1T-PtTe<sub>2</sub>
functional: DFT (LDA)
elastic Debye temperature: 217.2 K